chlorinated rutile TiO2(110), with 2.6 terminal Cl and 2.6 bridging Cl per nm², surface Ti atom (bonded to 5 O and Cl; 2.7 Å below the adsorbate-free surface's top heavy atom) beside reacted F2 (split into 2 × F (on Ti)), adsorbed at an areal density of 0.87/nm² | r²SCAN ΔSCF on r²SCAN+rVV10 geometries (remark: its lab check passed, but had no case like this; its calibration, in a metal, may not carry over; other products may be lower; less sure, as electrons probably drifted into a level that the hole pulls down; less sure for a transition metal in a compound) | EB(Ti 2p3/2) (adsorbate-free surface E_vac = 0, calibrated to one experimental line): 464.14 eV